Calculated properties

formula, space group, system, method, remark, result
Zr2Pt2GaBi, I-42d, Bi vacancy, DFT-HSE06, -, transition level above valence band (-2/-3) 1.15 eV; transition level below conduction band (-2/-3) 0.10 eV
AgCuZnSiTe4, I-4, Si vacancy, DFT-HSE06, -, transition level above valence band (0/-1) 0.46 eV; transition level below conduction band (0/-1) 0.53 eV
SrMgGe, Pnma, point defect V_Ge, DD-RSH-CAM, further charges may be stable, transition level above valence band (+2/+1) 0.07 eV; transition level below conduction band (+2/+1) 0.23 eV
Cu2CdGeSe2S2, C2, point defect N_Se, DD-RSH-CAM, -, transition level above valence band (0/-1) 0.93 eV; transition level below conduction band (0/-1) 0.71 eV
AgScS2, P-3m1, point defect Mn_Sc, DD-RSH-CAM, -, transition level above valence band (0/-1) 0.20 eV; transition level below conduction band (0/-1) 2.01 eV
rhombohedral LaAlO3, -, Mg_Al-V_Al complex, DFT-r2SCAN, a level of Mg_Al–v_Al may be missing, transition level above valence band (-2/-4) 0.67 eV
IrSbAs, P21/c, point defect H_i, DD-RSH-CAM, -, transition level above valence band (+1/-1) 0.93 eV; transition level below conduction band (+1/-1) 0.16 eV
YPtSb, F-43m, N on Sb's site, DFT-HSE06, further charges may be stable, transition level above valence band (0/-1) 0.13 eV; transition level below conduction band (0/-1) 0.66 eV
B2CS, I-42d, point defect B_i, r2SCAN with HSE06 band edges, further charges may be stable, transition level above valence band (+1/0) 1.31 eV; transition level below conduction band (+1/0) 0.91 eV
pseudowollastonite (CaSiO3), C2/c, "O vacancy, site 8f at 0.15 0.15 0.19", DD-RSH-CAM, further charges may be stable, transition level above valence band (+2/+1) 4.45 eV; transition level below conduction band (+2/+1) 4.49 eV
MgZn3O4, Pmn21, Cr on Mg's site, r2SCAN with HSE06 band edges, further charges may be stable, transition level above valence band (+3/+2) 0.03 eV; transition level below conduction band (+3/+2) 3.17 eV
Li2Ba2SbAs, P-6m2, point defect V_Sb, DD-RSH-CAM, further charges may be stable, transition level above valence band (+2/+1) 0.49 eV; transition level below conduction band (+2/+1) 0.96 eV; transition level above valence band (+1/0) 1.43 eV; transition level below conduction band (+1/0) 0.01 eV
Ga4Sb3As, I-42m, point defect As_Ga, DD-RSH-CAM, further charges may be stable, transition level above valence band (+2/+1) 0.18 eV; transition level below conduction band (+2/+1) 0.76 eV; transition level above valence band (+1/0) 0.51 eV; transition level below conduction band (+1/0) 0.43 eV
glassy Si4N2O5, -, "point defect Si_O, mean across sites", DFT-r2SCAN, the same calculation in HSE06 failed its lab check in oxides; a learned potential made the glass, transition level above valence band (+2/+1) 0.57 eV; transition level above valence band (+1/0) 1.13 eV; transition level above valence band (0/-1) 2.98 eV; transition level above valence band (-1/-2) 3.93 eV; transition level above valence band (+2/0) 0.85 eV; transition level above valence band (0/-2) 3.46 eV
TlTaS3, Pnma, Ta vacancy, DFT-HSE06, -, transition level above valence band (+1/-1) 0.52 eV; transition level below conduction band (+1/-1) 0.57 eV
MgZnSn2As4, I-4, "point defect V_Sn, Wyck. 2d, x/a = 0, y/b = 0.5, z/c = 0.75", DFT-HSE06, further charges may be stable, transition level above valence band (+2/0) 0.07 eV; transition level below conduction band (+2/0) 0.91 eV
BaGaAlTe4, P4/nbm, point defect H_i, DFT-HSE06, -, transition level above valence band (+1/-1) 1.44 eV; transition level below conduction band (+1/-1) 0.23 eV
In2AlAs3, I-4m2, point defect As_In, DFT-HSE06, -, transition level above valence band (+2/+1) 0.22 eV; transition level below conduction band (+2/+1) 0.90 eV; transition level above valence band (+1/0) 0.60 eV; transition level below conduction band (+1/0) 0.52 eV
Ag2HgGeTe3S, Cm, "point defect V_Te, 4b (0.38, 0.27, 0.28)", DFT-HSE06, -, transition level above valence band (0/-1) 0.60 eV; transition level below conduction band (0/-1) 0.15 eV; transition level above valence band (-1/-2) 0.61 eV; transition level below conduction band (-1/-2) 0.14 eV
alpha-BaHf(PO4)2, -, "point defect V_O, 4i site at (0.31, 0, 0.9)", DD-RSH-CAM, further charges may be stable, transition level above valence band (+2/0) 4.84 eV; transition level below conduction band (+2/0) 4.50 eV
Ba4Nb2O9, P63/m, point defect Ti_Nb, r2SCAN with HSE06 band edges, -, transition level above valence band (0/-1) 1.42 eV; transition level below conduction band (0/-1) 3.74 eV
Sr3ZnPtO6, R-3c, point defect Co_Zn, r2SCAN with HSE06 band edges, -, transition level above valence band (+2/+1) 0.22 eV
Hf3O3N2, Cm, "point defect Mn_Hf, site 2a: 0.73 0 0.88", r2SCAN with HSE06 band edges, -, transition level above valence band (+3/+2) 0.49 eV; transition level below conduction band (+3/+2) 4.06 eV; transition level above valence band (+2/+1) 0.57 eV; transition level below conduction band (+2/+1) 3.98 eV
Li2GeO3, Cmc21, point defect Ge_i, r2SCAN with HSE06 band edges, further charges may be stable, transition level above valence band (+4/+2) 1.70 eV; transition level below conduction band (+4/+2) 3.97 eV; transition level below conduction band (+2/0) 1.60 eV